Simulation summary

- amorphous HfO2 bearing 6.7 fluorine atoms per square nanometer, MoO2Cl2 adsorbed on a full inhibitor layer of (dimethylamino)trimethylsilane (bound by SiMe3(NMe2) + F* → C2H6N* + SiC3H9F; 2.5 per nm²), 1.19 nm² cell, gas at 10 Pa: transition-state theory on rev-vdW-DF2//r²SCAN+rVV10 (remark: not checked against measurements; one patch of a glass that a learned potential made; the slab has a lower form; with estimated vibrations) base-10 logarithm of the equilibrium fractional coverage of the intact adsorbate at 400 °C, without reactions -7.0
- bare TiN(100), (1,3-cyclohexadiene)(p-cymene)ruthenium adsorbed on a full inhibitor layer of aniline (bound by aniline → C6H6N* + ½ H2; 4.5 per nm²), less one molecule per cell,, 1.78 nm² cell, gas at 10 Pa: transition-state theory on optB88-vdW//r²SCAN+rVV10 (remark: not checked against measurements; its electronic state is in doubt; with estimated vibrations) base-10 logarithm of the equilibrium fractional coverage of the intact adsorbate at 250 °C, without reactions -4.6
- bare W(110), bis(acetylacetonato)dioxomolybdenum adsorbed on a full inhibitor layer of (dimethylamino)trimethylsilane (bound by SiMe3(NMe2) → SiC5H14N* + ½ H2; 2.0 per nm²), less one molecule per cell,, 1.48 nm² cell, gas at 10 Pa: transition-state theory on rev-vdW-DF2//r²SCAN+rVV10 (remark: not checked against measurements; with estimated vibrations) base-10 logarithm of the equilibrium fractional coverage of the intact adsorbate at 250 °C, without reactions 0.0
- amorphous SiO2 film surface with an areal OH density of 4.1/nm², HfCl4 adsorbed on a full inhibitor layer of benzoic acid (bound by PhCOOH + OH* → C7H5O2* + H2O; 3.4 per nm²), 1.45 nm² cell, gas at 10 Pa: transition-state theory on rev-vdW-DF2//r²SCAN+rVV10 (remark: not checked against measurements; one patch of a glass that a learned potential made; the slab has a lower form; with estimated vibrations) base-10 logarithm of the equilibrium fractional coverage of the intact adsorbate at 250 °C, without reactions -6.4
- Cu (111), bare, tetrakis(dimethylamido)hafnium adsorbed on a full inhibitor layer of butyltrihydroxysilane (bound by Si(nBu)(OH)3 → SiC4H11O3* + ½ H2; 5.4 per nm²), 1.48 nm² cell, gas at 10 Pa: transition-state theory on r²SCAN+rVV10 (remark: not checked against measurements; the reference layer relaxed to a lower form; with estimated vibrations) base-10 logarithm of the equilibrium fractional coverage of the intact adsorbate at 250 °C, without reactions -10.8
- Ru (0001), bare, bis(cyclopentadienyl)dimethylhafnium adsorbed on a full inhibitor layer of bis(dimethylamino)dimethylsilane (bound by SiMe2(NMe2)2 → SiC6H17N2* + ½ H2; 1.9 per nm²), less one molecule per cell,, 1.57 nm² cell, gas at 10 Pa: transition-state theory on optB88-vdW//r²SCAN+rVV10 (remark: not checked against measurements; with estimated vibrations) base-10 logarithm of the equilibrium fractional coverage of the intact adsorbate at 250 °C, without reactions -2.6